Calculated properties

Sn4Mn2O9F2 [C2/m, No. 12]; PBE+U; heat of formation: -2.0 eV per atom
ordered In0.5Ga0.5Te [R3m, No. 160]; PBE+D3; heat of formation: -0.4 eV per atom
cubic SnSrO3; WC (remark: doubtful: it includes the strain energy of another functional's geometry); heat of formation: -2.3 eV per atom
Ga7P6As [R3m, No. 160]; DFT-LDA; heat of formation: -0.4 eV per atom
NaCl-type MoN; DFT (PBEsol); heat of formation: -0.2 eV per atom; vs experiment: MoN (phase not stated): formation enthalpy = -70 kJ/mol
Hg2CoHf3Y3 [Amm2, No. 38]; DFT (PBEsol); heat of formation: -0.3 eV per atom
pilsenite (Bi4Te3); DFT-LDA; heat of formation: -0.2 eV per atom
AlGa2In3Sb6 [C222, No. 21]; DFT (PBEsol); heat of formation: -0.1 eV per atom
AlV4N3 [P6_3/mmc, No. 194]; PET-OMat-S (machine-learned potential); heat of formation: -0.9 eV per atom
MgGeO3 [P4mm, No. 99]; PBE+D3(BJ); heat of formation: -1.9 eV per atom; vs experiment: MgGeO3 (phase not stated): formation enthalpy = -1208.3 kJ/mol (298 K)
In2GaN2As [P3m1]; DFT (PBEsol); heat of formation: 0.0 eV per atom
Te2SiO6 [P2_1/c, No. 14]; PW91 (remark: doubtful: it includes the strain energy of another functional's geometry); heat of formation: -1.6 eV per atom
WMo3S8 [P-6m2]; optB88-vdW (remark: doubtful: it includes the strain energy of another functional's geometry); heat of formation: -1.1 eV per atom
TiPtS4 [P-3m1]; PBE+D3(BJ); heat of formation: -0.9 eV per atom
In2CuTe4 [I-4, No. 82]; PBE+rVV10L (remark: doubtful: it includes the strain energy of another functional's geometry); heat of formation: -0.2 eV per atom
MoWO5 [Amm2]; DFT (r2SCAN) (remark: doubtful: it includes the strain energy of another functional's geometry); heat of formation: -2.2 eV per atom